Computed values

| formula | space group | method | remark | result |
|---|---|---|---|---|
| ZnCd₃O₄ | Pmn2₁, orthorhombic | HSE06 hybrid DFT | - | heat of formation -1.14 eV per atom |
| Li₂SbF₅ | Cm, monoclinic | r2SCAN meta-GGA | - | heat of formation -2.81 eV per atom |
| W₂MgO₆ | Pmn2₁, orthorhombic | r2SCAN+U+rVV10 | - | maximum local moment m_max 0.40 μB; saturation magnetic polarisation Js 0.00 T |
| Pb₃FeMn₂ | Cmmm, orthorhombic | r2SCAN meta-GGA | - | magnetization M 1.66 μB per atom |
| GaZn₂AgSe₄ | I4̄2m, tetragonal | DD-r2SCANH with spin-orbit coupling | - | DD-r2SCANH minimum direct gap minus fundamental gap 0.00 eV |
| TiHfSb (112) surface | I4/mmm, tetragonal | r2SCAN meta-GGA | on (112), O next to Hf, H to Hf and Ti | DFT-r2SCAN reaction barrier for H₂O dissociation from the adsorbed molecular precursor 0.36 eV; r2SCAN TS energy for H₂O dissociation relative to the gas-phase molecule and clean surface -0.525 eV |
| huntite-type SmAl₃B₄O₁₂ | - | r2SCAN meta-GGA | - | bulk elastic modulus 203 GPa |
| Fe₃Hf | P6₃/mmc, hexagonal | r2SCAN meta-GGA | - | theoretical density 10.28 g/cm³; energy relative to competing phases 41 meV per atom; cohesive energy 5.24 eV per atom; density of states at the Fermi level 0.47 per eV per atom |
| Heusler SnZrPd₂ (331) surface | - | r2SCAN meta-GGA | - | surface energy σ 1.43 J m⁻² |
| Cu₁₅Ge₄ (111) surface | I4̄3d, cubic | r2SCAN meta-GGA | on the Cu side of (111), next to Cu | DFT-r2SCAN reaction barrier for NH₃ dissociation from the adsorbed molecular precursor 1.62 eV; energy barrier for dissociating gaseous NH₃ on the surface (r²SCAN) 0.59 eV; r2SCAN final-state (FS) energy of NH₃ split into neighbouring adsorbates -0.57 eV; r2SCAN TS energy for NH₃ dissociation relative to the gas-phase molecule and clean surface 0.586 eV |
| IrSnSe | P2₁/c, monoclinic | r2SCAN meta-GGA | - | splitting between the top two valence bands at the VBM 0.64 eV |
| LiMgVO4 | Cmcm | r2SCAN meta-GGA | - | theoretical density 3.24 g/cm³; energy relative to competing phases -5 meV per atom; cohesive energy 5.50 eV per atom |
| Mg2InSbO6 | R3 | r2SCAN meta-GGA | - | magnetization M 0.00 μB per atom |
| Au₄Pd₄Hf (100) surface | I4/mmm, tetragonal | RPBE | - | surface energy σ 0.98 J m⁻² |
| In₃ScN₄ | Cm, monoclinic | r2SCAN+rVV10 | - | heat of formation -0.59 eV per atom |
| HgAg₂GeSeS₃ | Cm, monoclinic | r2SCAN meta-GGA | - | theoretical VBM–CBM gap 0.41 eV |